At the transition-state theory on optB88-vdW//r2SCAN+rVV10 level, bis(acetylacetonato)dicarbonylruthenium adsorbed on a full inhibitor layer of (dimethylamino)trimethylsilane (bound by SiMe3(NMe2) + H* → SiC3H9* + C2H7N; 0.7 per nm²) on methylated amorphous SiO2 (a model of SiOCH), with 2.8 Si-CH3 and 1.4 OH per nm² (1.45 nm² cell, gas at 10 Pa) (remark: not checked against measurements; one patch of a glass that a learned potential made; the slab may have a lower form; with estimated vibrations) shows a log10 of the equilibrium fractional coverage by the intact molecule at 250 °C, ignoring reactions of -3.2.